DFT results

The point defect Ag_{Ta} in tantalum monoarsenide (I4_1md, no. 109) (1 in every 18 substituted) was studied in PET-OMat-S (machine-learned potential), where its substitution energy equals 2.69 eV.
Within HSE06, the point defect Bi_{Mg} in orthorhombic magnesium germanium nitride (Pna2_1, no. 33) (1 in every 8 substituted) is found to have a substitution energy of 6.52 eV.
Within HSE06, a slab model of the (001) surface of Ba3Pd3Cu (about 15 Å thick, orientation given in the ordered crystal's axes, with rhodium in place of the outermost palladium) is found to have a computed band gap of 0.00 eV.
Within PET-OMat-S (machine-learned potential), AgAuCu4I4Br4 (Imm2, no. 44) is found to have a shear modulus (Hill average) of 6.58 GPa, a Young's modulus (Hill average) of 17.85 GPa, a highest zone-centre vibration of the computed cell of 161.4 cm⁻¹, an energy of mixing from AgCu2I2Br2 and AuCu2I2Br2 in the Cmm2 structure of -0.204 meV/atom, a Poisson's ratio (Hill average) of 0.357 and a longitudinal speed of sound in a polycrystal of 2.336 km/s.
The point defect Bi_{Se} in Sr3Sc2Cu2O5Se2 (I4/mmm, no. 139) (1 in every 4 substituted) was studied in r²SCAN, where its substitution energy equals 2.61 eV.
The neutral point defect Zn_{i} in Rb2CaZn2Se4 (C2/m, no. 12) (pure-element reservoirs, 36-atom supercell) was studied in HSE06 (remark: doubtful: it includes the strain energy of another functional's geometry), where its defect formation energy equals 2.08 eV.
The neutral point defect Cu_{i} in CaLaCuTe3 (Cmcm, no. 63) (36 atoms per supercell) was studied in r²SCAN, where its largest shift of a host atom equals 0.329 Å.
Within r²SCAN+SOC, NiAlO4 (Pmmm, no. 47) is found to have a density of states within about 0.4 eV of the Fermi level of 0.474 states/eV per atom, a largest spin moment on one atom of 0.353 μB and a largest orbital moment on one atom, in size of 0.003 μB.
The (001) surface of Ag8Zn2Ga (C2/m) (12.2 Å film) was studied in r²SCAN, where its mean distance to the nearest neighbour equals 2.730 Å, its distance between the film's outermost nuclei equals 11.42 Å and its shortest distance between two atoms equals 2.670 Å.
Within HISS, a (110) slab of NbMo4 (I4/m, no. 87) (film thickness 15.0 Å) is found to have a work function of 3.88 eV.
HgTlCl (P4/nmm, no. 129) was studied in r²SCAN+SOC, where its energy of formation equals -0.70 eV/atom.
Within AM05, the neutral point defect N_{i} in Cu4Te2S (P2_1/m, no. 11) (28 atoms per supercell) is found to have a density of states within about 0.4 eV of the Fermi level of 0.475 states/eV per atom.
A (001) slab of BiF2Cl (Cmcm, no. 63) (film thickness 3.6 Å) was studied in vdW-DF3-opt1, where its ionization energy equals 8.25 eV.
Within GGA-PBEsol, a (110) film of PtSi (about 8 Å thick) is found to have a lattice constant a of 5.925 Å, a lattice constant b of 6.642 Å, a mean distance to the nearest neighbour of 2.358 Å and a height between the outermost atoms of 6.717 Å.
Within r²SCAN, Co3Ag2Cu2 (R3m, no. 160) is found to have a volume of 13.0 Å³/atom.
Within HSE06+D3, HgTeSe2 (C2/m, no. 12) is found to have a computed smallest direct gap of 1.225 eV.
A two-dimensional (2D) nanosheet of CaOBr (C2/m, no. 12) (1-layer slab) was studied in LDA, where its ionization energy equals 7.96 eV.
Within LDA, ZnCuCr4Se8 (F-43m, no. 216) is found to have an energy of formation of -0.40 eV/atom.
Within GGA-PBEsol, Sc6Ni3PtCu6 (P-6, no. 174) is found to have a volume of 15.6 Å³/atom.
Within GGA-PBEsol, LaZnAl (C2/m, no. 12) is found to have a density of states within about 0.2 eV of the Fermi level of 0.509 states/eV per atom.
Within HSE06, a (110) slab of NiAgAl2 (P4/mmm, no. 123) (film thickness 12.3 Å) is found to have a work function of 4.58 eV.
Within r²SCAN, a (11-20) slab of BaRhBiO6 (P312, no. 149) (film thickness 10.8 Å) is found to have a computed band gap of 0.29 eV.
Within GGA-PBEsol, ordered AgAlSe1.5S0.5 (C2, no. 5) is found to have an energy of formation of -0.61 eV/atom.
A (11-20) slab of Sc4SnC2Se (P-6m2, no. 187) (film thickness 3.4 Å) was studied in r²SCAN, where its work function equals 3.36 eV.
The neutral point defect Vac_{Ni} in RuNi2Al3 (P-3m1, no. 164) (pure-element reservoirs, 36-atom supercell) was studied in GGA-PBEsol, where its defect formation energy equals 1.16 eV.
Np2Pt2In (P4/mbm, no. 127) was studied in GGA-PBEsol, where its volume equals 21.2 Å³/atom.
The neutral point defect Co_{i} in rock-salt indium(III) nitride (Fm-3m, no. 225) (32 atoms per supercell) was studied in r²SCAN (remark: doubtful: the moment doesn't fit the electron count, so bands are partly filled on this k-mesh), where its net spin moment of the cell equals 1.153 μB and its largest spin moment on one atom equals 1.053 μB.
A (110) slab of Zr2Co2Sn (Cmmm, no. 65) (film thickness 7.4 Å) was studied in LDA, where its work function equals 3.86 eV.
Within r²SCAN, the point defect In_{Zn} (site 2 of 2) in ScZn2BiO6 (R3, no. 146) (1 in every 8 substituted) is found to have a lattice constant a of 5.363 Å, a lattice constant c of 14.35 Å, a mean distance from the doped site to its 3 nearest neighbours of 2.101 Å and a change in volume per atom of 2.166 %.
Within r²SCAN+D3(BJ), the neutral point defect Vac_{Sn} (next to 4 S and 2 Se) in HfSn3S7Se (Cm, no. 8) (24 atoms per supercell) is found to have a mean outward shift of the defect site's first shell of neighbours of -0.208 Å and a largest shift of a host atom of 1.203 Å.
Within GGA-PBEsol, the neutral point defect Vac_{Sn} (site 5 of 5) in Sn5Ge3Si4 (P3m1, no. 156) (pure-element reservoirs, 36-atom supercell) (remark: doubtful: a label or description may not fit the structure that was computed) is found to have a defect formation energy of -0.22 eV.
Within r²SCAN, a (10-11) slab of Cu2SnP2 (P-3m1, no. 164) (film thickness 5.9 Å) is found to have a mean distance to the nearest neighbour of 2.346 Å, a distance between the film's outermost nuclei of 3.829 Å and a shortest distance between two atoms of 2.240 Å.